Computed values

At the r2SCAN level, Ba3Pt4Al4 in Cmcm shows a D(EF) of 0.49 per eV per atom.
At the r²SCAN+rVV10 level, Ba2CuZrTe5 in Cmc21, No. 36 shows an absolute value of the nuclear quadrupole coupling constant of zirconium of 22.3 MHz and a position of the highest-frequency peak in the zirconium NQR spectrum of 6.68 MHz.
According to r²SCAN+rVV10 shifted to the HSE06 gap, La2Se2S in Ibam, No. 72 has a computed onset energy in excess of the band gap Eg of 1.42 eV, an absorption threshold for vertical transitions at α = 10 μm⁻¹ of 3.12 eV, a linear absorption coefficient (direct transitions, 589 nm) of 0.35 per μm and a maximum theoretical PV efficiency for a 0.5-micrometer-thick absorber (direct absorption only) of 6.4 %.
At the r2SCAN level, Y6ZnAl5 in Cmmm shows a reflectance at 450 nm of 58 %, a reflectance at 550 nm of 61 %, a reflectance at 633 nm of 61 % and a reflectance at 650 nm of 62 %.